Calculated properties

formula	space group	case	theory	remark	result
FeSe	P4/nmm	sheet, 3 layers	vdW-DF-C09	doubtful	density of states within about 0.2 eV of the Fermi level 0.730 states/eV per atom
iron silicide Fe$_3$Si	Pm$\bar{3}$m	(111) surface plane, film thickness 4.1 Å	PBE	-	density of states within about 0.2 eV of the Fermi level 1.095 states/eV per atom; spin polarisation near the Fermi level -53.97 %; largest spin moment on one atom 2.268 μB
palladium nickel silicide PdNiSi$_2$	Pmn2$_1$	(100) surface plane, film thickness 5.1 Å	PBE	doubtful	density of states within about 0.2 eV of the Fermi level 0.373 states/eV per atom
TiSi	Cmmm	(010) surface, 6.1 Å film	PBE	-	density of states within about 0.2 eV of the Fermi level 0.702 states/eV per atom
ruthenium cobalt silicide RuCoSi$_2$	P2$_1$	-	PBE	-	density of states within about 0.2 eV of the Fermi level 0.315 states/eV per atom; spin polarisation near the Fermi level -19.73 %; largest spin moment on one atom 0.802 μB
intermetallic Ta$_3$Ga$_2$	P4/mbm	-	PBE	-	density of states within about 0.2 eV of the Fermi level 0.317 states/eV per atom
Ni2AsBi	P-6m2	(11-20) surface, 7.6 Å film	LDA	-	density of states within about 0.2 eV of the Fermi level 0.631 states/eV per atom
TiOCl	Pmmn	-	LDA	-	density of states within about 0.2 eV of the Fermi level 0.525 states/eV per atom